Simulation summary

formula  symmetry  case  theory  remark  result
gallium orthovanadate  R-3  (0001) face  band alignment in G0W0 (on r2SCAN's bands)  -  IP (G0W0) 10.50 eV; G0W0 electron affinity of the most stable surface 5.53 eV
GeSbO$_{3}$(AsO$_{4}$)  P2$_{1}$  (001) face  band alignment in G0W0 (on r2SCAN's bands)  -  IP (G0W0) 11.83 eV; G0W0 electron affinity of the most stable surface 6.61 eV
zinc-blende aluminum monophosphide  F-43m  (110) face, atoms: as cut  band alignment in G0W0 (on r2SCAN's bands)  -  IP (G0W0) 6.17 eV
Pr$_{4}$PdO$_{7}$  C2/m  (20-1) face  band alignment in G0W0 (on r2SCAN's bands)  the crystal distorts in a learned potential; 4f levels left out  IP (G0W0) 5.58 eV; G0W0 electron affinity 3.37 eV; G0W0 valence band offset E$_{v}$(Si) − E$_{v}$(material) for the most stable surface -0.35 eV; G₀W₀ limiting barrier height for carriers from silicon -0.35 eV; electron barrier height Φ$_{e}$ from silicon at the most stable surface calculated with G0W0 1.25 eV